Computed values

Crystal, System, Method, Remark, Result
hydroxylated anatase TiO2(001) surface (4.7 terminal OH/nm²), "surface Ti atom (bonded to 6 O; 1.5 Å below the adsorbate-free surface's top heavy atom) beside reacted SiH2I2 (split into H2ISi (on O) and I (on Ti)), coverage 0.78 per nm²", PBEsol ΔSCF on r²SCAN+rVV10 geometries, "its lab check passed, but had no case like this; the real surface's full reconstruction is left out; its calibration, in a metal, may not carry over; other products may be lower; less sure, as electrons probably drifted into a level that the hole pulls down; less sure for a transition metal in a compound", binding energy Eb of the titanium 2p3/2 level with respect to the vacuum level of the surface without adsorbates (calibrated to one measured line) 462.46 eV
bare Al(111), "Ti atom (in Cl3Ti; bonded to 3 Cl, and to 4 Al of the surface) of the adsorbed product of the step TiCl4 → TiCl3* + Cl*, coverage 0.91 per nm²", PBEsol ΔSCF on r²SCAN+rVV10 geometries, "its lab check passed, but had no case like this; its calibration, in a metal, may not carry over; the product may have lower forms; less sure for a transition metal in a compound", Ti 2p3/2 core-level binding energy relative to EF (calibrated against one experimental peak) 454.28 eV
"bare, unpassivated (001) surface of the C54 polymorph of TiSi2", "surface Ti atom (bonded to H and 7 Si, and to B of the adsorbate; level with the adsorbate-free surface's top heavy atom) beside intact adsorbed BH3, coverage 0.64 per nm²", RPBE ΔSCF on r²SCAN+rVV10 geometries, "its lab check passed, but had no case like this; the thin slab distorts; the surface is metastable, as it has a lower form; its calibration, in a metal, may not carry over; a bond of the surface opens", Ti 2p3/2 core-level binding energy relative to EF (calibrated against one experimental peak) 453.89 eV
bare non-crystalline Al2O3, "Ti atom (bonded to 4 Cl, and to 2 O of the surface) of intact adsorbed TiCl4, coverage 0.90 per nm²", PBEsol ΔSCF on r²SCAN+rVV10 geometries, "its lab check passed, but had no case like this; one small patch, and a learned potential made the glass; its calibration, in a metal, may not carry over; at best metastable, as a reacted form is lower; less sure, as electrons probably drifted into a level that the hole pulls down; less sure for a transition metal in a compound", binding energy Eb of the titanium 2p3/2 level with respect to the vacuum level of the surface without adsorbates (calibrated to one measured line) 463.65 eV
bare Ti(0001), "surface Ti atom (bonded to H and 9 Ti, and to O of the adsorbate; 0.2 Å above the adsorbate-free surface's top heavy atom) beside reacted HCOOH (split into CHO2 (on Ti) and H (on Ti)), coverage 0.84 per nm²", r²SCAN ΔSCF on r²SCAN+rVV10 geometries, "its lab check passed, but had no case like this; other products may be lower", Ti 2p3/2 core-level binding energy relative to EF (calibrated against one experimental peak) 454.01 eV; Ti 2p3/2 binding energy shift relative to the substrate peak 0.28 eV; initial-state component of the Ti 2p3/2 binding energy shift with respect to the substrate line 0.50 eV; final-state contribution to the Ti 2p3/2 core-level shift relative to the substrate peak -0.22 eV
clean (100) surface of germanium with p(2×2) ordering of buckled dimers, "Ti atom (bonded to 4 Cl, and to Ge of the surface) of intact adsorbed TiCl4, coverage 0.78 per nm²", r²SCAN ΔSCF on r²SCAN+rVV10 geometries, "its lab check passed, but had no case like this; its calibration, in a metal, may not carry over; less sure, as electrons probably drifted into a level that the hole pulls down; less sure for a transition metal in a compound", binding energy Eb of the titanium 2p3/2 level with respect to the vacuum level of the surface without adsorbates (calibrated to one measured line) 460.94 eV